| crystal | system | theory | remark | result |
|---|---|---|---|---|
| freestanding (001)-oriented monoclinic Hf0.5Zr0.5O2 (P21/c) thin film with a thickness of 6 cation layers | Hf and Zr in alternate planes, 2×1 cell, bare, doped with 1 Mg for Hf and 1 O vacancy per 53 Å² cell, dopants in the outermost cation layer at the face with the lower vacuum level before doping | r2SCAN+rVV10 | not checked against measurements | Mg dopant solution energy vs. rock-salt MgO taken in and monoclinic HfO2 expelled -0.077 eV per Mg; doping-induced shift in the vacuum-level offset (high-E_vac side minus low-E_vac side, as assigned before doping) 0.59 eV |
| a free-standing (-111) film of 6 cation layers cut from monoclinic (P21/c) HfO2 | bare, doped with 1 Mg for Hf and 1 O vacancy per 44 Å² cell, dopants in the second cation layer | r2SCAN+rVV10 | not checked against measurements; includes a move of the O vacancy to the surface | Mg dopant solution energy vs. rock-salt MgO taken in and monoclinic HfO2 expelled 1.430 eV per Mg; change in E_vac(dopant side) − E_vac(far side) due to doping -0.76 eV |
| isolated slab of 6 cation layers cut parallel to the (100) plane of β-Ga2O3 (space group C2/m) | indexed on a 12.2 × 3.0 × 5.8 Å cell, 2×1 cell, bare, doped with 2 Mg for Ga and 1 O vacancy per 35 Å² cell, dopants in the outermost cation layer | PBEsol on r2SCAN+rVV10 geometries | not checked against measurements | solution energy (taking up rock-salt MgO and giving off β-Ga2O3) 0.620 eV per Mg; change in E_vac(dopant side) − E_vac(far side) due to doping -0.31 eV |